DFT results

| crystal | space group | method | remark | energy relative to the composition-weighted average of Li₃BiO₄ and Na₃BiO₄ in their I4/mmm forms [meV/atom] |
|---|---|---|---|---|
| NaLi₂BiO₄ | Fmmm | RPA@r2SCAN | - | 13.02 |
| Na₅LiBi₂O₈ | Cmmm | r2SCAN meta-GGA | doubtful: the cell and its end members may not have kept one structure | 5.406 |